Calculated properties

zinc monoxide (R3̄m, No. 166), with the lattice vectors of NiO / PET-OMat-S (machine-learned potential) / second-order elastic constant C44: 72.33 GPa / polycrystalline Poisson's ratio ν (Hill average): 0.357 / polycrystalline P-wave velocity: 6.705 km s⁻¹ / transverse elastic wave velocity in the polycrystal: 3.159 km s⁻¹ / elastic Debye temperature θD: 501.0 K; vs experiment: unstrained ZnO (P63mc): longitudinal speed of sound = 6.4 km/s (300 K), Debye temperature = 415 K; unstrained ZnO (wurtzite, P63mc): Poisson's ratio = 0.353 (Voigt average from measured single-crystal stiffnesses), transverse speed of sound = 2945 m/s, or 2.945 km/s
SrSc2TiO6 (R3) / MACE-MPA-0 (machine-learned potential) / second-order elastic constant C44: 51.09 GPa / polycrystalline Poisson's ratio ν (Hill average): 0.306 / polycrystalline P-wave velocity: 7.187 km s⁻¹ / transverse elastic wave velocity in the polycrystal: 3.798 km s⁻¹ / elastic Debye temperature θD: 542.6 K